First-principles data

- Al2O3 on GaN(0001), N atom (bonded to 1 Al at 1.83 Å and 3 Ga at 1.93 to 1.96 Å; 1.1 Å into the GaN from the interface at the N face (000-1) of GaN) in a stack: HSE06 (remark: one small model of the interface; the glass has partly ordered) ground-state N partial charge from intrinsic atomic orbitals -0.93 e
- ordered InAs₀.₂₅P₀.₇₅ in #215, Mo interstitial, atomically ordered alloy: DD-RSH-CAM (remark: a lower state may be missing; less sure for a partly filled d or f shell; this method missed its lab check) (+3/+2) level relative to the valence band maximum 0.40 eV, (+3/+2) level's depth below the conduction band minimum 0.78 eV
- clean Si(100)-p(2×2) with buckled dimers, Al atom (in CH3AlCl; bonded to C and Cl, and to 2 Si of the surface) of reacted AlMe2Cl (split into CH3AlCl (on Si) and CH3 (on Si)), surface coverage 0.85 nm⁻²: PBEsol ΔSCF on r²SCAN+rVV10 geometries (remark: its lab check passed, but had no case like this; its calibration, in a metal, may not carry over; other products may be lower) BE(Al 2p3/2) relative to E_vac of the surface prior to adsorption (single-line experimental calibration) 77.80 eV
- CH₃CH₂C on Si-terminated h-MoSi₂(101̄1): optB88-vdW//rev-vdW-DF2 (remark: the same calculation in rev-vdW-DF2 missed its lab check) formation energy relative to CH₄(g) and H₂(g) 2.18 eV
- bare Ir(111) surface, Zn atom (in C2H5Zn; bonded to C, and to 3 Ir of the surface) of reacted ZnEt2 (split into C2H5Zn (on Ir) and C2H5 (on Ir)), surface coverage 0.98 nm⁻²: r²SCAN ΔSCF on r²SCAN+rVV10 geometries (remark: not checked against measurements; other products may be lower) core-level Zn 2p3/2 binding-energy shift (relative to Zn bonded to 2 C in gaseous ZnEt2, after adding the adsorbate-free surface's work function) -2.13 eV, initial-state part of the Zn 2p3/2 shift (relative to Zn bonded to 2 C in gaseous ZnEt2, after adding the adsorbate-free surface's work function) 0.89 eV, final-state (screening) part of the Zn 2p3/2 shift (relative to Zn bonded to 2 C in gaseous ZnEt2, after adding the adsorbate-free surface's work function) -3.02 eV
- isolated neutral H–He atom pair, lowest-energy spin-unrestricted solution found: scalar-relativistic r²SCAN expectation value of the S² operator with the atoms 0.6 Å apart 0.75, expectation value of the S² operator with the atoms 0.7 Å apart 0.75, expectation value of the S² operator with the atoms 0.8 Å apart 0.75, expectation value of the S² operator with the atoms 0.9 Å apart 0.75, expectation value of the S² operator with the atoms 1 Å apart 0.75, expectation value of the S² operator with the atoms 1.1 Å apart 0.75
- Al₃Ta in #139, D022 structure, in tension along [110], other stresses relaxed: r2SCAN lateral strain in the [001] direction at 15% elongation -3.0 %, lateral strain in the [001] direction at 17.5% elongation -3.7 %, lateral strain in the [001] direction at 20% elongation -4.5 %, lateral strain in the [001] direction at 22.5% elongation -5.6 %
- (1̄11) facet of monoclinic HfO₂ hydroxylated to 2.3 terminal and 2.3 bridging OH sites per nm², band of the O-H stretch of hydrogen-bonded OH bonded to two Hf (the 3rd highest in wavenumber of 3 such; one mode per cell) at the reacting site after the step (O)2HfCl2* + H2O → (O)2HfCl(OH)* + HCl (earlier: HfCl4 binds at O-H and loses Cl as HCl, then the grafted group loses Cl as HCl to another O-H), cell covering 1.3 square nanometres: r²SCAN+rVV10 (remark: such values missed their lab check in r2SCAN+rVV10; the product may have lower forms; rough for a hydrogen-bonded group) 0→1 transition wavenumber (Morse oscillator estimate) 2816 cm⁻¹